formula & space group & functional & result \\
\hline
MgPt$_{2}$Al & P4/mmm, no. 123 & PBEsol & second-order elastic constant C$_{13}$ 129.1 GPa; second-order elastic constant C$_{33}$ 219.2 GPa; second-order elastic constant C$_{44}$ 81.24 GPa; ħω_p (directional average) 6.382 eV; basal-plane Drude plasma energy ħω_p 5.952 eV; c-axis Drude plasma frequency 7.166 eV \\
RePt$_{3}$ & I4/mmm, no. 139 & PBEsol & second-order elastic constant C$_{13}$ 250.3 GPa; second-order elastic constant C$_{33}$ 480.6 GPa; second-order elastic constant C$_{44}$ 196.1 GPa; ħω_p (directional average) 5.917 eV; basal-plane Drude plasma energy ħω_p 6.637 eV; c-axis Drude plasma frequency 4.114 eV \\
Ga$_{4}$AlP$_{5}$ & I$\bar{4}$, no. 82 & PBEsol & second-order elastic constant C$_{13}$ 61.54 GPa; second-order elastic constant C$_{33}$ 133.1 GPa; second-order elastic constant C$_{44}$ 65.41 GPa; Hill-averaged Poisson ratio 0.249; theoretical Vickers hardness (H$_{v}$, empirical model) 7.753 GPa; v$_{L}$ (polycrystal) 6.371 km/s \\
Ca2AuAg & P4/mmm & PBEsol & second-order elastic constant C$_{13}$ 39.81 GPa; second-order elastic constant C$_{33}$ 70.43 GPa; second-order elastic constant C$_{44}$ 26.05 GPa; Hill-averaged Poisson ratio 0.313; v$_{L}$ (polycrystal) 3.387 km/s; polycrystalline shear wave velocity 1.767 km/s \\